First-principles data

DFT (LDA) run on RhNiAs2Se6 in C2 finished: formation energy = -0.16 eV per atom
MS2 run on SnGeSi2O8 in Pmmm (remark: doubtful: it includes the strain energy of another functional's geometry) finished: formation energy = -2.04 eV per atom
DFT-PBEsol run on Hf2ZrTiN4 in P2/m finished: formation energy = -1.94 eV per atom
rVV10 run on WTe2 in Pmn21, sheet, 1 layer (remark: doubtful: it includes the strain energy of another functional's geometry) finished: formation energy = 0.13 eV per atom
PET-OMat-S (machine-learned potential) run on Fe3VTi2 in P-3m1 finished: formation energy = -0.32 eV per atom
DFT-r2SCAN run on WMoPb2O8 in I-4 (remark: doubtful: it includes the strain energy of another functional's geometry) finished: formation energy = -2.05 eV per atom
SevenNet-l3i5 (machine-learned potential) run on VTi2ZrHfN5 in Imm2 finished: formation energy = -1.57 eV per atom
PBE+D3(BJ) run on ZnCd3Te3Se in R3m (remark: doubtful: it includes the strain energy of another functional's geometry) finished: formation energy = -0.40 eV per atom
PET-OMat-S (machine-learned potential) run on Si2Ge3C3 in R3m finished: formation energy = 0.44 eV per atom
PET-MAD-S 1.6 (machine-learned potential) run on AlAgS2 in P3m1 finished: formation energy = -0.86 eV per atom
MACE-MPA-0 (machine-learned potential) run on BN in Fmm2 (remark: doubtful: it includes the strain energy of another functional's geometry) finished: formation energy = -1.33 eV per atom [experiment: BN (hexagonal, P63/mmc): formation enthalpy -252.3 kJ/mol (300 K)]
DFT-r2SCAN run on ZrHfN2 in Pmmn (remark: doubtful: it includes the strain energy of another functional's geometry) finished: formation energy = -1.89 eV per atom